Simulation summary

In₂AlGaSe₄ in P1 by r2SCAN meta-GGA => average electron effective mass 0.19 m₀
PbSiCSn in Pmm2, keeping the GeSiCSn lattice by r2SCAN meta-GGA => mean NN distance 2.208 Å, mean Pb-site bond distance (CN = 4) 2.514 Å
TiVWCo₉ in R3m by PET-OMat-S (machine-learned potential) => mean atomic volume 11.3 Å^3/atom
PbZrPI in R3m by SCAN => electronic DOS in a window of about ±0.2 eV centered on the Fermi energy 0.623 states/eV per atom, average Fermi velocity 2.512 10⁵ m/s
C15 LuNi₂ by SevenNet-l3i5 (machine-learned potential) => ΔE_f -0.53 eV per atom
TiMnFe2Ir2Al2 in Fmm2 by PBEsol+DMFT => long-time d-shell moment in the paramagnet (maximum over sites) 3.072 μ_B, largest instantaneous d-shell magnetic moment 3.339 μ_B
HfPdBi in P-62m by DFT-LDA => electronic DOS in a window of about ±0.2 eV centered on the Fermi energy 0.748 states/eV per atom
Zr₂TaMoGe₂ in Pmc2₁ by vdW-DF-C09 => calculated band gap 0.00 eV
Pt₃Se in Cmcm by HSE06 hybrid DFT => mean atomic volume 16.7 Å^3/atom
Mg2CuScS4 in I-42m by optB88-vdW => ΔE_f -1.56 eV per atom
Li₃AcBi₂ in P3̄m1 by r2SCAN meta-GGA => mean atomic volume 25.9 Å^3/atom
KAgO₂ in Cmcm by r2SCAN meta-GGA => hole effective mass (harmonic mean over directions) 2.667 m₀
Hf₂NbGa₂ in P4/mbm, keeping the Ta₂NbGa₂ lattice by SCAN+rVV10 => electronic DOS in a window of about ±0.2 eV centered on the Fermi energy 0.734 states/eV per atom
orthorhombic-I ZrO2 in Pbca, +1.6% biaxial strain in the (001) plane by r2SCAN meta-GGA (remark: doubtful) => elastic strain energy 6.908 meV per atom
Mo₃WTe₂S₂Se₄ in Pm by rev-vdW-DF2 => ΔE_f -0.60 eV per atom
Mo₂RhPt in Cmmm by MACE-MPA-0 (machine-learned potential) (remark: without LO-TO splitting) => highest optical phonon frequency at Γ 208 1/cm